First-principles data

Crystal & Space group & Functional & Shear modulus [GPa] & Young's modulus [GPa] \\
\hline
Rb₃In₂Bi₃ & Cmcm, #63 & r²SCAN+rVV10 & 11 & 27 \\
V₆NiGe & Pm-3, #200 & r2SCAN meta-GGA & 97 & 251 \\
ErNiGa₄ & Cmcm, #63 & DFT (PBEsol) & 52 & 133 \\
HgTl₆ & R-3, #148 & r2SCAN meta-GGA & 3 & 10 \\
CaAg₆Ge₂ & P4/mmm, #123 & r²SCAN+rVV10 & 27 & 74 \\
Y3Ge4 & Cmcm & r2SCAN meta-GGA & 54 & 133 \\
half-Heusler MgAuSn & F-43m, #216 & r2SCAN meta-GGA & 32 & 85 \\
GeBr2F2 & C2/c & r²SCAN+rVV10 & 5 & 13 \\
Ga₃O₃N & R-3m, #166 & r2SCAN meta-GGA & 110 & 281 \\
AgAsSe2 & R-3m & r²SCAN+rVV10 & 28 & 76 \\
Ra₂IrO₅ & Pnma, #62 & r2SCAN meta-GGA & 45 & 114 \\
Ge₂SeS & P2₁/m, #11 & r²SCAN+rVV10 & 22 & 52 \\
Ba2Zn3Si & Cm & r2SCAN meta-GGA & 20 & 51 \\
ErZn₂ & Imma, #74 & r2SCAN meta-GGA & 49 & 121 \\
La₃CuO₆ & P2/m, #10 & r²SCAN+U & 53 & 141 \\
Pd₃AgBi & P2₁/m, #11 & DFT (PBEsol) & 32 & 90 \\